Computed values

formula & system & theory & remark & ground-state QTAIM charge of Ru [e] & Ru Bader charge (core-hole state, incl. hole charge) [e] & CLS_max − CLS_min for Ru 3d5/2 over like atoms (initial state) [eV] \\
\hline
pristine ruthenium (0001) substrate & surface Ru atom (bonded to 9 Ru, and to Cl of the adsorbate; level with the adsorbate-free surface's top heavy atom; one of 6 alike) beside the adsorbed product of the step TiCl3* → TiCl2* + Cl* (earlier: TiCl4 dissociates at its bond to Cl), surface coverage 0.99 nm⁻² & r2SCAN on r2SCAN+rVV10 geometries & the product may have lower forms & 0.10 & -0.19 & 0.08 \\